crystal  space group  system  method  remark  result  measured
HfVCN  Pmn21  -  DFT (LDA)  doubtful: it includes the strain energy of another functional's geometry  formation enthalpy -0.92 eV per atom  -
NiO2  P63mc  -  HSE06+D3  -  calculated energy gap 2.66 eV  -
Au3 Rh1 V4  I4/mmm  constrained to the Ta$_4$RhAu$_3$ lattice  WC  -  calculated energy gap 0.00 eV  -
Ge1 Pt1 Ti1  P-6m2  -  DFT (PBEsol)  -  formation enthalpy -0.82 eV per atom  -
O6 Pt3 Sr1  Cmmm  -  DFT (PBEsol)  -  cell volume per atom 12.3 A^3/atom  -
SnGeSeTe  P21/m  +2% uniaxial strain along [010], other dimensions held  DD-PBE0  doubtful: the step to a band edge, which was taken from another method's bands, may not hold here  calculated E$_g$^dir 0.718 eV  -
Mo1 O4 Sn1  P2$_1$3  -  r2SCAN+rVV10  -  hole effective mass (harmonic mean over directions) 2.529 m0  -
Sr$_2$NH (strontium nitride hydride)  P-3m1  -  AFQMC  -  atomisation energy per atom 3.272 eV per atom  -
Cs2 Cu1 F6 K1  Fm-3m  -1.6% equibiaxial strain in (111)  HSE12  -  largest atomic spin magnetic moment 1.352 μ_B; ΔE vs. the undeformed cell 1.795 meV/atom; mean in-plane normal stress in the tension-positive convention -1.004 GPa  -
Hf5TiS6  P-62m  +1% biaxial strain in the (0001) plane  hybrid DFT (HSE06)  -  near-Fermi-level density of states (DOS, window half-width ≈ 0.4 eV) 0.086 states/eV per atom; ΔE vs. the undeformed cell 3.010 meV/atom; mean in-plane normal stress in the tension-positive convention 2.851 GPa  -
Mg7Zn  Fm-3m  -  DFT (LDA)  -  cell volume per atom 20.5 A^3/atom  -
Cs2 Ga1 I4 Na1  P2/m  -  PET-OMat-S (machine-learned potential)  -  bulk modulus B 11 GPa  -
Cs2Na2HgSb2  R-3m  -  r2SCAN+D3(BJ)  doubtful  static relative permittivity 8.4  -
Ca1 Cs2 F6 Na1  Fm-3m  under 6 GPa  DFT (r2SCAN)  -  near-Fermi-level density of states (DOS, window half-width ≈ 0.2 eV) 1.817 states/eV per atom  -
F6 Fe1 Nb1  Fm-3m  +1% equibiaxial strain in (001)  DFT (PBEsol)  -  density 3.370 g/cm³; mean nearest-neighbour distance 1.975 angstrom; shortest bond length from Fe to its first coordination sphere 2.013 angstrom; first-shell Fe bond distance (max.) 2.062 angstrom; (001) out-of-plane strain -0.378 %  -
Al2 In5 Sb7  I-4m2  -  hybrid DFT (HSE06)  doubtful: it includes the strain energy of another functional's geometry  formation enthalpy -0.24 eV per atom  -
Pd1 Pt1 Si4  P4/mmm  under 10 GPa  DFT (r2SCAN)  -  cell volume per atom 15.1 A^3/atom  -
ordered Mg$_{0.5}$Cd$_{0.5}$S  P3m1  -3% strain applied along the [1-100] axis  DFT (r2SCAN)  -  average lateral strain 1.065 %  -
As1 Mg4 N6 P1  Cm  -  DFT (LDA)  -  effective mass of electrons 0.34 m0  -
Ca3 Se4 Sn1  P4/mmm  under 1 GPa  hybrid DFT (HSE06)  -  cell volume per atom 26.1 A^3/atom  -
C1 N1 Ta1 Ti1  P-6m2  -  DFT (r2SCAN)  -  density 9.861 g/cm³; mean nearest-neighbour distance 2.199 angstrom; lattice parameter a 2.981 angstrom; unit cell dimension c 11.15 angstrom; average distance from the Ti site to its 6 nearest neighbors 2.204 angstrom  -
Hg3STe2  Imm2  -  hybrid DFT (HSE06)  -  cell volume per atom 32.0 A^3/atom  -
In1 La1 Rb2 S4  P2/m  -  DFT (LDA)  -  effective mass of electrons 0.22 m0  -
Cu3Au-type MnPd$_3$  -  -  DFT (r2SCAN)  -  near-Fermi-level density of states (DOS, window half-width ≈ 0.2 eV) 0.780 states/eV per atom; average Fermi velocity 3.986 10⁵ m/s; spin polarization near the Fermi level -35.04 %; largest atomic spin magnetic moment 4.263 μ_B  MnPd3 (long-period Cu3Au-type superlattice, I4/mmm): ordered moment = 4.1 μB (powder, for Mn, neutron diffraction)
Au5 Ca1  P6/mmm  -  DFT (r2SCAN)  -  ρλ figure of merit for c-axis transport 8.122 10⁻¹⁶ Ω m²  -
B1 Ga1 N1 Sb1  Cm  -  hybrid DFT (HSE06)  -  calculated energy gap 0.00 eV  -
Cu1 Ir2 Sn1  Fm-3m  -  PET-OMat-S (machine-learned potential)  -  lowest Γ-point phonon frequency excluding acoustic modes (imaginary reported as negative) 117.0 cm⁻¹  -
Li3MgZn6Al2  R3m  -  hybrid DFT (HSE06)  -  calculated energy gap 0.00 eV  -
MgPtH4  Immm  -  SevenNet-0 (machine-learned potential)  doubtful: it relaxed to a cell whose proportions differ from the given one's by over 8%; without LO-TO splitting  highest Γ-point phonon frequency 2378 cm⁻¹  -
Ag1 Al2 Pd1  P4/mmm  -  PET-OMat-S (machine-learned potential)  -  lowest Γ-point phonon frequency excluding acoustic modes (imaginary reported as negative) 76.42 cm⁻¹  -
cubic potassium hexahydridosilicate  -  -  B3LYP  -  calculated energy gap 3.76 eV  -
SrCaSn2TeS3  Pm  -  DFT (r2SCAN)  -  cell volume per atom 28.8 A^3/atom  -